r2SCAN predicts that a (110) slab of Mo3Ti (space group Fm-3m) (4.4 Å thick film) has a work function of 4.50 eV.
r2SCAN predicts that the (100) surface of PrCuSb2 (space group P4/nmm) (4.3 Å film) has a work function of 3.73 eV.
r2SCAN gives the (001) surface of Ni3Cu4 (space group C2/m) (10.4 Å film) a work function of 4.38 eV.
vdW-DF2 gives a (110) slab of SnPtMg2 (space group P4/mmm) (6.6 Å thick film) a work function of 4.37 eV.
SOGGA predicts that a thin (110)-oriented layer of ZnAgTe2 (thickness ~9 Å, S replacing the outermost Te atoms) (remark: doubtful: the cells may differ in a second way, such as a distortion that only some of them made, so their differences needn't come from the stated change) has a work function of 5.26 eV.
PBEsol predicts that a (100) slab of SnCuAg2 (space group Pmmn) (4.6 Å thick film) has a work function of 4.52 eV.
LDA gives the (010) surface of Hf3ZrC2N2 (space group C2/m) (6.5 Å film) a work function of 3.26 eV.
HSE06 predicts that a (001) slab of Ni3GeSi2 (space group P2_1/m) (7.9 Å thick film) (remark: doubtful) has a work function of 4.66 eV.
LDA predicts that a 2D sheet of ZrHfS2Te2 (space group C2/m) (layer count 3) has a work function of 5.30 eV.
vdW-DF-C09 gives a thin (100)-oriented layer of SnInZn2Ba (thickness ≈ 9 Å, indices referred to the ordered cell) a work function of 3.23 eV.
r²SCAN+SOC gives a (001) slab of TaHf2Ge6 (space group C222) (20.7 Å thick film) a work function of 3.87 eV.
LDA gives the (110) surface of Hf8C2N3 (space group C2/m) (11.0 Å film) a work function of 2.94 eV.
PBEsol gives a (100) slab of Au3Zr (space group Pmmn) (4.8 Å thick film) a work function of 4.65 eV.
AM05 gives a (101) slab of Zn2Ni3W (space group P4/mmm) (12.9 Å thick film) a work function of 4.08 eV.
PBEsol gives a thin (110)-oriented layer of Ni2ZrMg (thickness t ≈ 9 Å) a work function of 3.91 eV.
LDA gives a (100) slab of Sn2Au3Pd2 (space group C2/m) (4.6 Å thick film) a work function of 4.70 eV.